Calculated properties

the gas-phase oxidative addition Rh(C2H4)Cp + HBr → RhH(C2H4)CpBr was studied in CCSD(T)//ωB97X-D3(BJ) (remark: the same calculation in ωB97M-V missed its lab check on transition metals' reaction enthalpies), where its reaction enthalpy at 298 K equals -163.2 kJ/mol.
Within CCSD(T)//ωB97X-D3(BJ), the vapor-phase ligand metathesis of MoO2I2 with BCl3 giving MoO2ClI and BCl2I (remark: not checked against measurements) is found to have a reaction enthalpy at 298 K of 31.3 kJ/mol.
Within r²SCAN-D4//ωB97X-D3(BJ), the vapor-phase ligand metathesis of GaH2F with BH3 giving GaH3 and BH2F (remark: not checked against measurements) is found to have a reaction enthalpy at 298 K of -47.0 kJ/mol.
the gas-phase reaction between Mo(N(CH3)2)4 and Al(CH3)3 that forms Mo(N(CH3)2)3(CH3) and Al(N(CH3)2)(CH3)2 was studied in r²SCAN-D4//ωB97X-D3(BJ) (remark: not checked against measurements; a ground state's spin is unsure), where its reaction enthalpy at 298 K equals 5.2 kJ/mol.
Within r²SCAN-D4//ωB97X-D3(BJ), the gas-phase protolysis Sc(OH)Br2 + H2O → Sc(OH)2Br + HBr (remark: the same calculation in ωB97M-V missed its lab check on transition metals' reaction enthalpies) is found to have a reaction enthalpy at 298 K of 37.7 kJ/mol.
Within ωB97M-V//ωB97X-D3(BJ), the gas-phase protolysis SiClI(CH3)2 + HI → SiClI2CH3 + CH4 is found to have a reaction enthalpy at 298 K of -63.6 kJ/mol, a Gibbs energy of reaction at 100 °C and 1 bar of -60.3 kJ/mol, a Gibbs energy of reaction at 200 °C and 1 bar of -58.9 kJ/mol, a Gibbs energy of reaction at 300 °C and 1 bar of -57.3 kJ/mol and a Gibbs energy of reaction at 400 °C and 1 bar of -55.5 kJ/mol.
Within PBE0-D3(BJ)//ωB97X-D3(BJ), the gas-phase ligand exchange Cu(iPr-amd) + SiH(CH3)3 → CuH + Si(CH3)3(N(C(CH3)(NCH(CH3)2))(CH(CH3)2)) (iPr-amd: N,N'-diisopropylacetamidinate) (remark: not checked against measurements) is found to have a reaction enthalpy at 298 K of 15.3 kJ/mol.
the vapor-phase ligand metathesis of WH2Br3 with SiH4 giving WH3Br2 and SiH3Br was studied in r²SCAN-D4//ωB97X-D3(BJ) (remark: not checked against measurements; strong spin-orbit coupling is left out), where its reaction enthalpy at 298 K equals 37.6 kJ/mol.
the gas-phase ligand exchange Cu(acac)2 + SiH(CH3)3 → CuH(acac) + Si(CH3)3(OC(CH3)(CHC(CH3)(O))) (acac: acetylacetonate) was studied in r²SCAN-D4//ωB97X-D3(BJ) (remark: not checked against measurements), where its reaction enthalpy at 298 K equals 106.8 kJ/mol.
the gas-phase abstraction Cu(Me-amd) + CH3 → Cu(CH3NC(CH2)NCH3) + CH4 (Me-amd: N,N'-dimethylacetamidinate) was studied in PBE0-D3(BJ)//ωB97X-D3(BJ) (remark: the same calculation in ωB97M-V missed its lab check on transition metals' reaction enthalpies), where its reaction enthalpy at 298 K equals -37.6 kJ/mol.
SiF3OCH3 + CH3OH → SiF2(OCH3)2 + HF (gas-phase protonolysis) was studied in r²SCAN-D4//ωB97X-D3(BJ), where its reaction enthalpy at 298 K equals 33.4 kJ/mol.
Within PW6B95-D3(BJ)//ωB97X-D3(BJ), the gas-phase protolysis Rh(EtCp)(cod) + HI → Rh(cod)I + EtCpH (EtCpH: 1-ethylcyclopentadiene, cod: 1,5-cyclooctadiene) (remark: the same calculation in ωB97M-V missed its lab check on transition metals' reaction enthalpies) is found to have a reaction enthalpy at 298 K of 51.1 kJ/mol.
Within PBE0-D3(BJ)//ωB97X-D3(BJ), the vapor-phase conversion of Zn(C2H5)2 and CH3 into Zn(C2H4)(C2H5) and CH4 by an abstraction mechanism is found to have a reaction enthalpy at 298 K of -51.5 kJ/mol.
Within ωB97M-V//ωB97X-D3(BJ), the insertion reaction RuOF4 + SiF2 → RuO(SiF3)F3 in the gas phase (remark: this method missed its lab check on transition metals' reaction enthalpies; a species has a lower, rearranged form) is found to have a reaction enthalpy at 298 K of -352.1 kJ/mol, a Gibbs energy of reaction at 100 °C and 1 bar of -294.0 kJ/mol, a Gibbs energy of reaction at 200 °C and 1 bar of -277.7 kJ/mol, a Gibbs energy of reaction at 300 °C and 1 bar of -261.5 kJ/mol and a Gibbs energy of reaction at 400 °C and 1 bar of -245.3 kJ/mol.
TaHI4 + H2 → TaH2I3 + HI (gas-phase protonolysis) was studied in CCSD(T)//ωB97X-D3(BJ) (remark: the same calculation in ωB97M-V missed its lab check on transition metals' reaction enthalpies), where its reaction enthalpy at 298 K equals 126.4 kJ/mol.
Within PBE0-D3(BJ)//ωB97X-D3(BJ), the gas-phase abstraction Cu(dmap)2 + OH → Cu(CH3N(CH3)CHCH(CH3)O)(dmap) + H2O (dmap: 1-dimethylamino-2-propoxide) (remark: the same calculation in ωB97M-V missed its lab check on transition metals' reaction enthalpies) is found to have a reaction enthalpy at 298 K of -139.9 kJ/mol.
Within PW6B95-D3(BJ)//ωB97X-D3(BJ), the gas-phase ligand exchange ScBr3 + SiF4 → ScBr2F + SiBrF3 (remark: not checked against measurements) is found to have a reaction enthalpy at 298 K of 47.1 kJ/mol.
the gas-phase protolysis SiI2(OCH3)2 + HI → SiI3OCH3 + CH3OH was studied in PBE0-D3(BJ)//ωB97X-D3(BJ), where its reaction enthalpy at 298 K equals 34.3 kJ/mol.
Within PBE0-D3(BJ)//ωB97X-D3(BJ), the vapor-phase ligand metathesis of WBr5 with Al(CH3)2Cl giving WBr4Cl and Al(CH3)2Br (remark: not checked against measurements; strong spin-orbit coupling is left out) is found to have a reaction enthalpy at 298 K of 1.3 kJ/mol.
Within PW6B95-D3(BJ)//ωB97X-D3(BJ), the oxidative addition Mo(CH2CHCHCH2)2(g) + Si2H6(g) → Mo(CH2CHCHCH2)2(SiH3)2(g) (remark: the same calculation in ωB97M-V missed its lab check on transition metals' reaction enthalpies; a species has a lower, rearranged form; the bond is only partly broken in the product) is found to have a reaction enthalpy at 298 K of -167.1 kJ/mol.
Within r²SCAN-D4//ωB97X-D3(BJ), the vapor-phase ligand metathesis of SiBr4 with In(CH3)3 giving SiBr3CH3 and In(CH3)2Br (remark: not checked against measurements) is found to have a reaction enthalpy at 298 K of -121.5 kJ/mol.
the addition MoO2Br2(g) + H2S(g) → MoO(OH)(SH)Br2(g) was studied in PBE0-D3(BJ)//ωB97X-D3(BJ) (remark: not checked against measurements), where its reaction enthalpy at 298 K equals 12.6 kJ/mol.
IrF6 + CH3SH → Ir(CH3S)F5 + HF (gas-phase protonolysis) was studied in PBE0-D3(BJ)//ωB97X-D3(BJ) (remark: the same calculation in ωB97M-V missed its lab check on transition metals' reaction enthalpies; spin-contaminated; a ground state's spin is unsure; strong spin-orbit coupling is left out), where its reaction enthalpy at 298 K equals -114.0 kJ/mol.
the gas-phase reaction Co(tmeda)Cl2 + OH → Co(CH3N(CH3)CH2CHN(CH3)CH3)Cl2 + H2O (tmeda: tetramethylethylenediamine) was studied in PBE0-D3(BJ)//ωB97X-D3(BJ) (remark: the same calculation in ωB97M-V missed its lab check on transition metals' reaction enthalpies; spin-contaminated), where its reaction enthalpy at 298 K equals -105.6 kJ/mol.